Calculated properties

When gaseous Al(SiCl3)Cl2 (name: dichloro(trichlorosilyl)aluminium) is calculated with ωB97X-D3(BJ), the r(Al-Si) is 2.410 Å, the Al–Cl interatomic distance (central atom to ligand) is 2.075 Å, the angle subtended at Al by two Cl atoms is 120 °, the smallest angle between Al–Cl and Al–Si bonds at the same Al atom is 119 ° and the largest ∠Cl–Al–Si is 121 °.